{"formula": "Mn6Ru2Cu", "sg": "I4/mmm", "xc": "r²SCAN", "net magnetic moment [μB per atom]": 0.0}